{"compound": "zinc blende SiGe", "system": "vacancy–C defect pair (VSi–CSi), an ordered alloy, net spin 1 μB at charge -1 and 0 μB at charge -2", "method": "DD-r2SCAN", "remark": "the spin is unsure; the same atoms are lower as another defect; a lower electronic state was found; such values missed their lab check", "Franck–Condon shift dFC in charge state -1, from the geometry of charge state -2 [eV]": 0.15, "electron–phonon coupling strength (Huang–Rhys factor) in charge state -1, from the geometry of charge state -2": 12, "1D effective phonon energy ħΩ, charge -1, -1/-2 CCD [meV]": 12, "Franck–Condon shift dFC in charge state -2, from the geometry of charge state -1 [eV]": 0.23, "electron–phonon coupling strength (Huang–Rhys factor) in charge state -2, from the geometry of charge state -1": 17, "1D effective phonon energy ħΩ, charge -2, -1/-2 CCD [meV]": 14}
{"compound": "bond scission of adsorbed Ta(CH3)2Cl2 that gives Ta(CH3)Cl2* and CH3* on the Al-terminated (110) surface of Al3Ta", "method": "harmonic transition-state theory on RPBE//rev-vdW-DF2", "log10 of the forward rate coefficient in s⁻¹ at 200 °C": 7.9, "log10 of the forward rate coefficient in s⁻¹ at 300 °C": 8.9, "log10 of the forward rate coefficient in s⁻¹ at 400 °C": 9.6, "log10 of the reverse rate coefficient in s⁻¹ per surface site at 300 °C, for unit coverages of the reacting species": 6.7}
{"compound": "TiHI3(ads) → TiI3(ads) + H(ads) on Al-terminated γ-TiAl(110)", "method": "rev-vdW-DF2", "remark": "this method puts whole depositions too far uphill", "energy of reaction with all species adsorbed separately [eV]": -0.09}
{"compound": "a Si vacancy near the interface of SiO2 on 4H-SiC(11-20)", "system": "5.3 Å into the 4H-SiC from interface 2, at a site bonded to 4 C", "method": "HSE06", "remark": "one site in one model; this method missed its lab check", "C-13 A_iso for the atom with the most unpaired spin in the -3 charge state [MHz]": 131.3}
{"compound": "rock salt lutetium monosulfide", "space_group": "Fm-3m", "system": "r2SCAN structure", "method": "r2SCAN", "average Fermi velocity [×10⁵ m/s]": 10.4}
{"compound": "clean TiN(100) surface with an adsorbed Ir_2 cluster", "system": "lowest flat-lying form", "method": "r2SCAN+rVV10", "d_min(Ir-Ir) in the cluster [angstrom]": 2.55, "shortest bond length to surface N [angstrom]": 1.92, "sum of the Bader charges of the cluster atoms [e]": -1.08, "net Hirshfeld spin moment of the cluster [μB]": 0.4, "cluster adhesion energy referenced to the unrelaxed gas-phase cluster in its supported shape (positive means bound) [eV]": 6.98}
{"compound": "clean Si-Co-Si trilayer-terminated CoSi2(111)", "system": "surface Co atom (bonded to 7 Si, and to Zn of the adsorbate; 0.6 Å below the adsorbate-free surface's top heavy atom) beside reacted ZnMe2 (split into CH3Zn (on Co) and CH3 (on Si)), coverage 0.91 per nm²", "method": "PBEsol ΔSCF on r2SCAN+rVV10 geometries", "remark": "its lab check passed, but had no case like this; other products may be lower", "Co 2p3/2 binding energy shift relative to the substrate peak [eV]": -0.13}
{"compound": "clean W(110)", "system": "reaction Hf(NMe2)4 → C8H23HfN4* + H* (by C-H scission; Hf(NMe2)4 = tetrakis(dimethylamido)hafnium) at a full inhibitor layer of methanesulfonic acid (bound by MeSO3H → CH3SO3* + ½ H2; 6.1 per nm²), 1.48 nm² cell", "method": "r2SCAN+rVV10", "remark": "not checked against measurements; an inhibitor lifts off the surface, over an unknown barrier; an unconfirmed saddle; includes a rearrangement of the surface; the inhibitors move aside, over an unknown barrier", "ETS relative to the separated reactants [eV]": 0.63, "reaction barrier from the adsorbed state [eV]": 1.42, "inhibitor-induced shift in transition-state energy (inhibited minus uninhibited surface, each at its best site) [eV]": 4.25}
{"compound": "the gas-phase dissociative ionization e⁻ + MoOCl(OEt) → MoOCl + OEt⁺ (rearranged) + 2 e⁻", "method": "r2SCAN-D4//ωB97X-D3(BJ)", "remark": "not checked against measurements", "0 K thermochemical threshold energy [eV]": 10.45}
{"compound": "amorphous WO3, OH coverage 4.1 nm⁻² (native WOx model)", "system": "reaction [C2H3O2]* + Hf(NMe2)4 → NMe2* + [C2H3O2]Hf(NMe2)3 (Hf(NMe2)4 = tetrakis(dimethylamido)hafnium) at a full inhibitor layer of acetic acid (bound by AcOH + OH* → C2H3O2* + H2O; 3.4 per nm²), 1.46 nm² cell, gas at 10 Pa", "method": "transition-state theory on optB88-vdW//r2SCAN+rVV10", "remark": "not checked against measurements; from a constrained structure, not a true saddle; may be too low, as electrons probably enter the slab's coarsely sampled conduction band; one patch of a glass that a learned potential made; with estimated vibrations", "log10 of the net turnover frequency in s⁻¹ at 150 °C, neglecting competing reactions": -11.0, "log10 of the net turnover frequency in s⁻¹ at 250 °C, neglecting competing reactions": -9.7, "log10 of the net turnover frequency in s⁻¹ at 350 °C, neglecting competing reactions": -9.0}
{"compound": "P42/nmc HfO2 containing 6.25 cation% Al, compensating O vacancies on 1.56% and further uncompensated O vacancies on 1.56% of the O sites", "system": "stress-free, one quasi-random Hf30Al2O62 cell", "method": "r2SCAN+rVV10", "remark": "not checked against measurements; the tetragonal cell is distorted, and is tetragonal only on average; the cell is held, and may deform if free", "orientationally averaged ε∞": 4.79}
{"compound": "MFM capacitor at V = 0 (film: Pca21 ZrO2 (001), both electrodes: Pt (111))", "system": "8 cation planes thick, fcc Pt strained to fit the film, abrupt single-domain model, polarization counted from cubic fluorite, planes counted from the interface that the polarization points away from", "method": "r2SCAN+rVV10", "remark": "not checked against measurements; the electrode is strained by up to 5.3%; an electrode reconstructed", "average Bader charge of the cations in cation plane 7 [e]": 2.68, "average Bader charge of the cations in cation plane 8 [e]": 2.51}